DFT results

When the gas-phase ligand exchange Ir(EtCp)(chd) + AlH3 → IrH(chd) + AlH2(EtCp) (chd: 1,3-cyclohexadiene) is calculated with transition-state theory with Eckart tunneling on PBE0-D3(BJ)//ωB97X-D3(BJ) (remark: not checked against measurements; in ωB97M-V at 300 °C it's limited by the products' separation, so only an upper bound), the log10(k_∞/cm³ molecule⁻¹ s⁻¹) at 100 °C is -28.5, the log10(k_∞/cm³ molecule⁻¹ s⁻¹) at 200 °C is -23.8, the log10(k_∞/cm³ molecule⁻¹ s⁻¹) at 300 °C is -20.8 and the log10(k_∞/cm³ molecule⁻¹ s⁻¹) at 400 °C is -18.6.